Computed values

PBE0-D3(BJ)//ωB97X-D3(BJ) gives the gas-phase dissociative ionization e⁻ + Mn(MeCp) → Mn⁺ + MeCp + 2 e⁻ (remark: not checked against measurements) a thermodynamic threshold (T = 0 K) of 9.60 eV.
PBE0-D3(BJ)//ωB97X-D3(BJ) predicts that the gas-phase ion-pair formation e⁻ + BH2(vinyl) → BH(vinyl)⁺ + H⁻ + e⁻ (remark: not checked against measurements) has a thermodynamic threshold (T = 0 K) of 10.68 eV.
B2GP-PLYP-D3(BJ)//ωB97X-D3(BJ) predicts that the gas-phase dissociative ionization e⁻ + AlMe(NMe2)2 → Al(NMe2)2⁺ + CH3 + 2 e⁻ (remark: not checked against measurements) has a thermodynamic threshold (T = 0 K) of 9.74 eV.
ωB97M-V//ωB97X-D3(BJ) gives the NSi$_{2}$H$_{6}$⁻ + ZnCl fragmentation channel in DEA to gaseous ZnCl(NSi$_{2}$H$_{6}$) (remark: not checked against measurements) a thermodynamic threshold (T = 0 K) of 0.89 eV.
ωB97M-V//ωB97X-D3(BJ) predicts that the gas-phase dissociative electron attachment e⁻ + Si(OEt)4 → Si(OEt)3⁻ + OEt (remark: not checked against measurements; a structure keeps a stray imaginary mode) has a thermodynamic threshold (T = 0 K) of 3.77 eV.
B2GP-PLYP-D3(BJ)//ωB97X-D3(BJ) gives the gas-phase dissociative electron attachment e⁻ + SiF2(OEt) → SiF(OEt)⁻ + F (remark: not checked against measurements) a thermodynamic threshold (T = 0 K) of 4.57 eV.
ωB97M-V//ωB97X-D3(BJ) predicts that the fragmentation of an isolated MoBr(CO) molecule into MoBr⁻ and CO upon electron attachment (remark: not checked against measurements) has a thermodynamic threshold (T = 0 K) of 0.06 eV.
PBE0-D3(BJ)//ωB97X-D3(BJ) predicts that the gas-phase dissociative ionization e⁻ + AlCl2(NHtBu) → AlCl(NHtBu) + Cl⁺ + 2 e⁻ (remark: not checked against measurements) has a thermodynamic threshold (T = 0 K) of 17.89 eV.
PBE0-D3(BJ)//ωB97X-D3(BJ) predicts that the gas-phase ion-pair formation e⁻ + SiCl2(thf) → SiCl(thf)⁺ + Cl⁻ + e⁻ (thf: tetrahydrofuran) (remark: not checked against measurements) has a thermodynamic threshold (T = 0 K) of 6.56 eV.
PBE0-D3(BJ)//ωB97X-D3(BJ) predicts that the gas-phase dissociative electron attachment e⁻ + AlH2Ph → AlHPh⁻ + H (remark: not checked against measurements) has a thermodynamic threshold (T = 0 K) of 2.31 eV.
B2GP-PLYP-D3(BJ)//ωB97X-D3(BJ) predicts that the gas-phase dissociative electron attachment e⁻ + Si(O)MeF → Si(O)Me + F⁻ (remark: not checked against measurements) has a thermodynamic threshold (T = 0 K) of 3.01 eV.
PBE0-D3(BJ)//ωB97X-D3(BJ) predicts that the gas-phase dissociative electron attachment e⁻ + Ir(Me-amd)(C2H4) → Ir(Me-amd)⁻ (rearranged) + C2H4 (Me-amd: N,N'-dimethylacetamidinato) (remark: not checked against measurements; includes a large, rough spin-orbit shift) has a thermodynamic threshold (T = 0 K) of 1.94 eV.
r2SCAN-D4//ωB97X-D3(BJ) gives the gas-phase dissociative ionization e⁻ + Rh(acac)2 → Rh(acac)⁺ + acac + 2 e⁻ (acac: acetylacetonato) (remark: not checked against measurements) a thermodynamic threshold (T = 0 K) of 10.96 eV.
B2GP-PLYP-D3(BJ)//ωB97X-D3(BJ) gives the gas-phase dissociative ionization e⁻ + ZnEt(OSiH3) → ZnEt + SiH3O⁺ (rearranged) + 2 e⁻ (remark: not checked against measurements) a thermodynamic threshold (T = 0 K) of 10.79 eV.
ωB97M-V//ωB97X-D3(BJ) predicts that the gas-phase ion-pair formation e⁻ + HfCpH2 → HfCpH⁺ + H⁻ + e⁻ (remark: not checked against measurements) has a thermodynamic threshold (T = 0 K) of 8.58 eV.
PBE0-D3(BJ)//ωB97X-D3(BJ) predicts that dissociative ionization of gaseous InCl(OH) into In(OH) + Cl⁺ + 2 e⁻ by electron impact (remark: not checked against measurements) has a thermodynamic threshold (T = 0 K) of 15.05 eV.
B2GP-PLYP-D3(BJ)//ωB97X-D3(BJ) predicts that the gas-phase dissociative ionization e⁻ + CoF3 → CoF2 + F⁺ + 2 e⁻ (remark: not checked against measurements) has a thermodynamic threshold (T = 0 K) of 20.14 eV.
PBE0-D3(BJ)//ωB97X-D3(BJ) gives the gas-phase dissociative ionization e⁻ + GeH3(SH) → GeH3⁺ + SH + 2 e⁻ (remark: not checked against measurements) a thermodynamic threshold (T = 0 K) of 11.28 eV.
ωB97M-V//ωB97X-D3(BJ) gives dissociative ionization of gaseous IrH$_{2}$ into IrH + H⁺ + 2 e⁻ by electron impact (remark: not checked against measurements) a thermodynamic threshold (T = 0 K) of 16.47 eV.
PBE0-D3(BJ)//ωB97X-D3(BJ) predicts that the loss of H⁻ from AsH$_{2}$(OH) on gas-phase electron attachment to leave neutral AsH(OH) (remark: not checked against measurements) has a thermodynamic threshold (T = 0 K) of 2.24 eV.
ωB97M-V//ωB97X-D3(BJ) predicts that dissociative electron attachment to gas-phase PFBr$_{2}$ yielding PFBr⁻ + Br (remark: not checked against measurements) has a thermodynamic threshold (T = 0 K) of 1.38 eV.
B2GP-PLYP-D3(BJ)//ωB97X-D3(BJ) predicts that the gas-phase dissociative ionization e⁻ + borazine → H5B3N3⁺ (SMILES [B]1NBNBN1) + H + 2 e⁻ (remark: not checked against measurements) has a thermodynamic threshold (T = 0 K) of 11.22 eV.
ωB97M-V//ωB97X-D3(BJ) gives the gas-phase dissociative electron attachment e⁻ + TMCTS → C3H13O4Si4 (SMILES C[SiH]1O[SiH]O[SiH](C)O[SiH](C)O1) + CH3⁻ (parent molecule: 2,4,6,8-tetramethylcyclotetrasiloxane) (remark: not checked against measurements) a thermodynamic threshold (T = 0 K) of 4.08 eV.
r2SCAN-D4//ωB97X-D3(BJ) gives the process IrCl2Br(g) + e⁻ → IrCl2(g) + Br⁺(g) + 2e⁻ (remark: not checked against measurements) a thermodynamic threshold (T = 0 K) of 14.10 eV.
CCSD(T)//ωB97X-D3(BJ) gives the gas-phase dissociative ionization e⁻ + AlH(NEtMe) → AlH + NEtMe⁺ (rearranged) + 2 e⁻ (remark: not checked against measurements) a thermodynamic threshold (T = 0 K) of 7.69 eV.
PBE0-D3(BJ)//ωB97X-D3(BJ) gives the electron-impact fragmentation of SiFCl$_{2}$I gas into the cation SiFCl$_{2}$⁺ and the atomic anion I⁻ (remark: not checked against measurements) a thermodynamic threshold (T = 0 K) of 8.44 eV.
ωB97M-V//ωB97X-D3(BJ) predicts that the gas-phase dissociative ionization e⁻ + Sn(vinyl)2 → Sn(vinyl)⁺ + C2H3 + 2 e⁻ (remark: not checked against measurements) has a thermodynamic threshold (T = 0 K) of 9.49 eV.
ωB97M-V//ωB97X-D3(BJ) predicts that the loss of O⁻ from CrOF$_{2}$ on gas-phase electron attachment to leave neutral CrF$_{2}$ (remark: not checked against measurements; unsure, as CCSD(T) disagrees) has a thermodynamic threshold (T = 0 K) of 3.11 eV.
PBE0-D3(BJ)//ωB97X-D3(BJ) predicts that dissociative electron attachment to gas-phase TiCl$_{3}$(NH$_{2}$) yielding TiCl$_{2}$(NH$_{2}$)⁻ + Cl (remark: not checked against measurements) has a thermodynamic threshold (T = 0 K) of 2.72 eV.
CCSD(T)//ωB97X-D3(BJ) gives the gas-phase ion-pair formation e⁻ + IrF(CO)2 → Ir(CO)2⁺ + F⁻ + e⁻ (remark: not checked against measurements; a ground state's spin is unsure) a thermodynamic threshold (T = 0 K) of 9.82 eV.
B2GP-PLYP-D3(BJ)//ωB97X-D3(BJ) gives the electron-impact fragmentation of IF$_{7}$ gas into the cation IF$_{6}$⁺ and the atomic anion F⁻ (remark: not checked against measurements) a thermodynamic threshold (T = 0 K) of 8.47 eV.
r2SCAN-D4//ωB97X-D3(BJ) predicts that the gas-phase dissociative electron attachment e⁻ + TiCl3(OMe) → TiCl3 + OCH3⁻ (remark: not checked against measurements) has a thermodynamic threshold (T = 0 K) of 2.77 eV.